Calculated properties

According to r2SCAN+D3(BJ)-ATM, YGaAl2N4 [Pmm2, orthorhombic] (+1.2% [010] uniaxial strain) has a calculated band gap of 2.34 eV.